Q: What does r2SCAN give for In$_{2}$Ga$_{3}$As$_{5}$ (Imm2, orthorhombic)?
A: The longest distance from As to its first shell of neighbours is 2.637 Å.

Task: estimate the HSE06 result for In$_{3}$Al$_{2}$Sb$_{3}$As$_{2}$ (Cm, monoclinic) (at a pressure of 0.5 GPa).
Answer: longest distance from As to its first shell of neighbours 2.656 Å and change in volume -0.898 %